First-principles data

compound & symmetry & system & method & remark & result \\
\hline
Sn2BiSbSe5 & Cm & - & PET-OMAD-S+D3(BJ) (machine-learned potential) & - & VRH shear modulus G 16.87 GPa; E_VRH 44.87 GPa; νH 0.330; aggregate compressional wave velocity VP 3.148 km/s; transverse elastic wave velocity in the polycrystal 1.585 km/s; elastic-constant Debye temperature TD 177.6 K \\
BaSrBiF2(100) & #107 & 6.2 Å film & PBEsol & - & nearest-neighbor distance averaged over all atoms 2.578 Å; z_max − z_min of the slab's atomic positions 4.390 Å; minimum distance between any two atoms 2.326 Å \\
Ga8TeSe5S2 & #1 & substitutional P impurity at the S site (site 1 of 2), 1 in 4 & LAK & doubtful: the moment doesn't fit the electron count, so bands are partly filled on this k-mesh & theoretical maximum bandgap in the neighbourhood of the Fermi energy 1.160 eV; theoretical energy gap between occupied and unoccupied states 0.000 eV \\
Cr3Rh4 & #12 & - & HSE06 & - & theoretical band gap 0.0 eV \\
Co2Ni & I4/mmm & (110) surface, 3.4 Å film & r2SCAN & - & magnetic moment 1.6 μB/atom \\
Rb2HOCl(100) & #11 & 12.5 Å film & sX-LDA & - & ionization potential (IP) 5.5 eV \\
Co3Zn & R-3m & - & HSE06 & doubtful: it includes the strain energy of another functional's geometry & heat of formation 0.0 eV atom⁻¹ \\
Rh2Si(001) & #62 & 11.1 Å film & HSEsol & - & DOS within ~0.2 eV of EF 0.436 states/eV per atom \\
Pb7SnS8 & #123 & neutral Pb vacancy (site 1 of 4), 32-atom cell, from the pure elements & AM05 & doubtful: a reported test of magnetic order or of stability may not show what is said of it & formation enthalpy 2.1 eV \\
MgGaAlS3Se & Cm & - & MACE-MPA-0 (machine-learned potential) & - & heat of formation -1.0 eV atom⁻¹ \\
RuCo8S8 & I4/mmm & Se substituting for S (4-fold site), 1 in 16 & mBEEF & - & DOS within ~0.4 eV of EF 0.483 states/eV per atom \\
Ti5Se4 & I4/m & (101) surface, 9.7 Å film & HSE06 & - & workfunction 3.4 eV \\